DFT results

We ran DFT (PBEsol) on Cu7Sn3 [C2/m] and found that its density ρ is 9.096 g/cm3, its average nearest-neighbour interatomic distance is 2.642 Å, its a-axis lattice constant is 14.07 Å, its cell parameter along the b axis is 3.876 Å, its unit-cell edge length c is 5.508 Å and its conventional-cell β is 103.2 °.

We ran PET-OMat-S (machine-learned potential) on Sr2CoPd3Ga4 [P-4m2] (remark: doubtful: it relaxed to a cell whose proportions differ from the given one's by over 8%; without LO-TO splitting) and found that its highest-frequency Γ mode without LO–TO splitting is 232 cm^-1.

When orthorhombic ordered Ge<sub>1.5</sub>Si<sub>0.5</sub>C [Imm2] (5 GPa) is calculated with GFN1-xTB (tight binding), the DOS within ~0.2 eV of E<sub>F</sub> is 0.320 states/eV per atom.

When rhombohedral Na<sub>4</sub>BaAs<sub>2</sub> [R-3m] (+3% isotropic strain within the (10-10) plane) is calculated with HLE16, the hole effective mass (harmonic mean over directions) is 0.504 m₀.

When cubic CsLi<sub>3</sub>Ta<sub>4</sub>S<sub>12</sub> [Im-3] is calculated with N12 (remark: doubtful: the gap is so narrow that the bands may be inverted), the average electron effective mass is 0.10 m₀.

We ran DFT (PBEsol) on hexagonal Y<sub>3</sub>IrCuNiAl<sub>3</sub> [P-6] and found that its volume is 18 Å³/atom.

When Ga4As3Sb [P-43m] is calculated with SCAN0 (remark: doubtful: the cell isn't fully relaxed), the volume is 24 Å³/atom.

We ran DFT (r2SCAN) on rhombohedral ordered In<sub>0.375</sub>Ga<sub>0.625</sub>As [R3m] (2 GPa) and found that its volume change is -2.881 %.

When orthorhombic La<sub>2</sub>Au<sub>4</sub>Zn<sub>2</sub>AlGa [C222] (strained +5.4% in shear between [100] and [010]) is calculated with PBEsol+D3, the computed energy gap is 0.0 eV.

We ran DFT-LDA on IrAu3 [Pm-3m] and found that its bulk modulus B is 244 GPa.

When Ca2W2N5 [C2/m] is calculated with PET-OMAD-S (machine-learned potential), the bulk modulus B is 133 GPa.

When triclinic SrCaGe<sub>4</sub>O<sub>10</sub> [P1] is calculated with AK13, the computed energy gap is 3.6 eV.